With GGA-PBEsol, we obtain for the (100) surface of Sn4PSe3 (I4/mmm) (8.7 Å film) an E_surf of 0.32 J/m².

Calculations on the (001) surface of Mo₆NbTa₂W₃ (Immm, No. 71) (film 13.4 angstroms in thickness) with r²SCAN yield an E_surf of 3.12 J/m².

Calculations on the (100) surface of Ni3Cu2Ga (Cmmm) (11.0 Å film) with BEEF-vdW (remark: doubtful: it includes the strain energy of another functional's geometry) yield an E_surf of 1.72 J/m².

Calculations on the (311) surface of L12 Co₃Ta (Pm3̄m, No. 221) (film 5.4 angstroms in thickness) with EAM (force field) yield an E_surf of 2.42 J/m².

With GGA-PBEsol, we obtain for the (110) surface of HfMn₂Nb (Fm3̄m, No. 225) (film 4.3 angstroms in thickness) an E_surf of 2.36 J/m².

Calculations on the (112̄0) surface of CaHfO₃ (calcium hafnium oxide) (R3̄, No. 148) (film 8.3 angstroms in thickness) with LDA (remark: doubtful: it includes the strain energy of another functional's geometry) yield an E_surf of 1.52 J/m².

With r²SCAN, we obtain for the (110) surface of Al₄Fe₅Si (P4/mmm, No. 123) (film 8.0 angstroms in thickness) an E_surf of 1.93 J/m².

Calculations on the (110) surface of FH₄Na₅ (C2/m, No. 12) (film 9.5 angstroms in thickness) with HISS (remark: doubtful: it includes the strain energy of another functional's geometry) yield an E_surf of 0.61 J/m².

Calculations on the (110) surface of Li₂SiO₃ (dilithium metasilicate) (Cmc2₁, No. 36) (film 4.7 angstroms in thickness) with SevenNet-0 (machine-learned potential) yield an E_surf of 0.93 J/m².

Calculations on the (100) surface of YTaN2O (Pnma) (11.4 Å film) with r²SCAN+D3(BJ)-ATM yield an E_surf of 1.82 J/m².

Calculations on the (110) surface of Pd2AuBi (Fm-3m) (7.0 Å film) with GGA-PBEsol yield an E_surf of 0.89 J/m².

Calculations on the (110) surface of NiSbO2 (C2221) (8.8 Å film) with r²SCAN (remark: doubtful: it includes the strain energy of another functional's geometry) yield an E_surf of 0.29 J/m².

Calculations on the (001) surface of marrite (AgAsPbS₃) (film 3.6 angstroms in thickness) with HISS+SOC (remark: doubtful: it includes the strain energy of another functional's geometry) yield an E_surf of 0.17 J/m².

Calculations on the (112̄0) surface of PbS (lead sulphide) (P6₃/mmc, No. 194) (film 4.1 angstroms in thickness) with PET-MAD-S 1.6 (machine-learned potential) yield an E_surf of 0.26 J/m².

With GGA-PBEsol, we obtain for the (001) surface of RhTa (P2/m, No. 10) (film 4.5 angstroms in thickness) an E_surf of 2.36 J/m².

With r²SCAN, we obtain for the (010) surface of Cd3STe2 (Imm2) (13.3 Å film) an E_surf of 0.26 J/m².

With r²SCAN+SOC, we obtain for the (110) surface of InPdPtSc (F4̄3m, No. 216) (film 4.6 angstroms in thickness) (remark: doubtful: it includes the strain energy of another functional's geometry) an E_surf of 1.21 J/m².

Calculations on the (110) surface of Co₇Ga₃ (C2/m, No. 12) (film 7.6 angstroms in thickness) with r²SCAN (remark: doubtful) yield an E_surf of 2.25 J/m².

Calculations on the (110) surface of AgCu3 (P4/mmm) (5.7 Å film) with HSE03 (remark: doubtful: it includes the strain energy of another functional's geometry) yield an E_surf of 1.14 J/m².

Calculations on the (100) surface of beta-MoGe2 (I4/mmm) (9.9 Å film) with LDA (remark: doubtful: it includes the strain energy of another functional's geometry) yield an E_surf of 2.30 J/m².

Calculations on the (112̄0) surface of C₂Ga₂Nb₃V (P3m1, No. 156) (film 7.7 angstroms in thickness) with LDA (remark: doubtful: it includes the strain energy of another functional's geometry) yield an E_surf of 2.93 J/m².

With LDA, we obtain for the (001) surface of Fe₂IrRh₆ (C2/m, No. 12) (film 6.4 angstroms in thickness) (remark: doubtful: it includes the strain energy of another functional's geometry) an E_surf of 2.86 J/m².

Calculations on the (112̄0) surface of ordered ZnS₀.₂₅Se₀.₇₅ (P3m1, No. 156) (film 5.9 angstroms in thickness) with HSE06 yield an E_surf of 0.36 J/m².

Calculations on the (100) surface of Ca₂CrN₃ (P1̄, No. 2) (film 9.4 angstroms in thickness) with GGA-PBEsol yield an E_surf of 1.12 J/m².